compound & space group & system & functional & result \\
\hline
Rh & Fm-3m & In migration by the vacancy mechanism, fcc, on Rh's site, paired with a vacancy of Rh & r2SCAN & barrier to long-range migration in three dimensions 1.97 eV; energy at the top of the highest solute-atom jump 0.84 eV; activation energy of the diffusion coefficient 3.53 eV; formation energy of a vacancy 1.81 eV; impurity-vacancy binding energy (positive for attraction) 0.25 eV \\
Rb$_2$GeS$_3$ & C2/m & Cl-for-S substitution ($\mathrm{Cl_{S}}$), Wyckoff site 4i, x = 0.39, y = 0, z = 0.59 & r²SCAN+rVV10 with HSE06 band edges & N$_{unpaired}$ (q = +1) 0.00; N$_{unpaired}$ (q = 0) 1; N$_{unpaired}$ (q = -1) 0.00 \\
P$_2$S$_7$ & P2$_1$/c & (100)-oriented surface, top layer S, then S, P, S, S and S & r²SCAN+rVV10 & isotropic surface stress f (tensile positive) 0.0 N/m \\
Cd0.5Sr0.5CN2 & R-3m & random alloy & r2SCAN & volume per atom 15 Å³/atom \\
Ag2MgSiTe4 & I-42m & Ag vacancy & HSE06 & (0/-) acceptor level above the valence band 0.07 eV; (0/-) acceptor level below the conduction band 1.35 eV \\
Y$_2$CoCrO$_6$ & P2$_1$/c & (11$\bar{3}$)-oriented surface, top layer 3 O, then O & r²SCAN+U & surface energy γ 1.7 J m-2 \\
Ni2SiO4 & Fd-3m & (111) surface, ending in half a plane of Ni over 4 O & r²SCAN+U & atom-projected moment m of the Ni atoms closest to the surface 1.52 Bohr magnetons \\
AgAu$_2$F$_8$ & P$\bar{1}$ & - & r²SCAN+rVV10 & net spin moment 0.0 Bohr magnetons per atom \\